Simulation summary

formula	system	functional	remark	result
SH⁺ + AlH + 2e⁻ fragmentation channel of gas-phase AlH(SH) under electron impact	-	r²SCAN-D4//ωB97X-D3(BJ)	not checked against measurements	thermochemical threshold energy at 0 K 13.30 eV
pseudomorphic Co overlayer on Al(110)	-	r²SCAN+rVV10	this method missed its lab check on wetting; includes a change of the substrate itself; a form with a torn or sheared substrate is lower	binding energy per atom of the first monolayer against free atoms (positive if bound) 4.55 eV; energy per atom to bury the first monolayer under the substrate's top layer -0.84 eV
reaction Ti(N(CH3)2)(Cp)* → Ti(Cp)* + N(CH3)2* on N/Ti-terminated TiN(100)	-	RPBE//rev-vdW-DF2	this method puts whole depositions too far uphill	reaction energy (each species adsorbed separately) 0.91 eV
W (110), bare	hexafluoroacetylacetone (enol) adsorbed, 1.13 nm² periodic slab model	transition-state theory on rev-vdW-DF2//r²SCAN+rVV10	this method missed its lab check on desorption	Arrhenius activation energy of molecular desorption (250 °C) 3.18 eV; log10 of the rate constant of molecular desorption in s⁻¹ (150 °C) -17.8; log10 of the rate constant of molecular desorption in s⁻¹ (250 °C) -10.5; log10 of the rate constant of molecular desorption in s⁻¹ (350 °C) -5.6; log10 of the rate constant of molecular desorption in s⁻¹ (450 °C) -2.1